{"formula": "HfO2(010) (Pbca) on top of AlN(11-20) (P63mc)", "xc": "r2SCAN+rVV10", "work of separation [J/m²]": 4.76, "shortest distance across [Å]": 1.77, "interface dipole [eV]": 0.73}